1. KNaNpSe3 (P2_1/m): r2SCAN+rVV10 occupied Se 4p band center relative to the valence band maximum -1.60 eV
2. AcI6K2Rb (R3): r2SCAN+rVV10 occupied Ac 5f band center relative to the valence band maximum -1.25 eV, I 5p electron count per atom (filled states) 5.5, occupied I 5p band center relative to the valence band maximum -0.67 eV
3. RbSe4TeTl (Cm): r2SCAN+rVV10 occupied Te 5s band center relative to the valence band maximum -10.76 eV, Te 5p electron count per atom (filled states) 3.7, occupied Te 5p band center relative to the valence band maximum -2.88 eV, Se 4p electron count per atom (filled states) 4.4, occupied Se 4p band center relative to the valence band maximum -2.62 eV
4. LaScSe6Y2 (R3): r2SCAN+rVV10 occupied Se 4p band center relative to the valence band maximum -1.70 eV
5. HgI8Tl2 (C2/m): r2SCAN+rVV10 occupied I 5p band center relative to the valence band maximum -1.46 eV
6. Rb2PbBr4 (Pbam): r2SCAN+rVV10 occupied Br 4p band center relative to the valence band maximum -1.48 eV
7. AlTa4Te6Se2 (Imm2): r2SCAN+rVV10 occupied Te 5p band center relative to the valence band maximum -3.17 eV, Se 4p electron count per atom (filled states) 4.3, occupied Se 4p band center relative to the valence band maximum -3.70 eV
8. Cs2I6InTl (R-3): r2SCAN+rVV10 occupied In 5s band center relative to the valence band maximum -5.78 eV, In 5p electron count per atom (filled states) 1.7, I 5p electron count per atom (filled states) 5.4, occupied I 5p band center relative to the valence band maximum -1.44 eV
9. TlZnAsSe3 (P21/m): r2SCAN+rVV10 occupied As 4s band center relative to the valence band maximum -9.97 eV, As 4p electron count per atom (filled states) 2.7, Se 4p electron count per atom (filled states) 4.6, occupied Se 4p band center relative to the valence band maximum -2.41 eV
10. Cs2AgU2S6 (C2/m): r2SCAN+rVV10 occupied U 5f band center relative to the valence band maximum -1.40 eV, S 3p electron count per atom (filled states) 4.6, occupied S 3p band center relative to the valence band maximum -2.96 eV
11. Ga2GeTe4 (I-4): r2SCAN+rVV10 occupied Ge 4p band center relative to the valence band maximum -3.67 eV, Te 5s electron count per atom (filled states) 1.7, occupied Te 5s band center relative to the valence band maximum -11.60 eV, Te 5p electron count per atom (filled states) 4.2, occupied Te 5p band center relative to the valence band maximum -3.11 eV
12. TlBrCl4 (C2/c): r2SCAN+rVV10 occupied Cl 3p band center relative to the valence band maximum -2.02 eV
13. Ag2GeHgS2Te2 (C2): r2SCAN+rVV10 occupied S 3p band center relative to the valence band maximum -3.38 eV
14. PaRb3Te4 (Cmmm): r2SCAN+rVV10 occupied Te 5s band center relative to the valence band maximum -9.89 eV, Te 5p electron count per atom (filled states) 4.7, occupied Te 5p band center relative to the valence band maximum -1.43 eV
15. CuS2Sb (Cc): r2SCAN occupied S 3p band center relative to the valence band maximum -3.69 eV
16. double perovskite BiCl6Cs2Na: r2SCAN+rVV10 occupied Cl 3p band center relative to the valence band maximum -1.53 eV